Computed values

C2H6 adsorbed on α-cristobalite SiO2(101) with 4.9 F per nm², coverage 0.61 per nm², intact | r2SCAN+rVV10 | net Bader charge on the adsorbate: 0.01 e | vacuum level shift on adsorption: -0.06 eV
SiCl4 adsorbed on Si-terminated IrSi(011) (axes b < a < c) precovered with 2.5 CH2CHCH2 per nm², 1.57 nm² cell | rev-vdW-DF2 | net Bader charge on the adsorbate: -0.03 e | work function change on adsorption: 0.03 eV | highest harmonic wavenumber of the adsorbate: 587 cm-1
CH$_2$CH(CH$_2$)NC(CH$_2$)NC(CH$_2$)CH$_2$ adsorbed on the (010) surface of NiSi with mixed Ni/Si termination (lattice parameters b < a < c) | rev-vdW-DF2 | net Bader charge on the adsorbate: -2.79 e | work function change on adsorption (one adsorbate per 1.73 nm²): -0.61 eV | highest harmonic wavenumber of the adsorbate: 3158 cm-1
AlH(CH$_3$)$_2$I on the Al/Cu-terminated η2-CuAl(001) surface, with a the longest and b the shortest cell axis | rev-vdW-DF2 | net Bader charge on the adsorbate: -0.82 e | work function change on adsorption (one adsorbate per 1.23 nm²): 0.12 eV | highest harmonic wavenumber of the adsorbate: 3009 cm-1